DFT results

- CsAlBP₂O₈(OH) in P2₁/c: HSE06 calculated Eg 7.20 eV
- K3Pu2TiS6 in C2/m: HSE06 calculated Eg 1.67 eV
- KNbOCl₄ in C2: HSE06 calculated Eg 3.68 eV
- Cs2CdI3Cl in Immm: HSE06 calculated Eg 2.83 eV
- BaPtH6 in R-3m: HSE06 calculated Eg 3.92 eV
- Cs₂MnPdBr₆ (cesium manganese palladium bromide) in Fm3̄m: HSE06 calculated Eg 1.03 eV
- CsNaCeSe₃ (cesium sodium cerium selenide) in P2₁/m: HSE06 calculated Eg 1.87 eV
- TlAg₂RuF₈ (thallium silver ruthenium fluoride) in P2/m: r²SCAN calculated Eg 0.00 eV